DFT results

formula; system; functional; remark; adiabatic ionisation energy [eV]
gaseous Ru(Me-amd)2; name: bis(N,N'-dimethylacetamidinato)ruthenium; B2GP-PLYP-D3(BJ)//ωB97X-D3(BJ); "not checked against measurements; a ground state's spin is unsure"; 6.02
gaseous CHBr; name: bromomethylene; r²SCAN-D4//ωB97X-D3(BJ); a ground state's spin is unsure; 8.93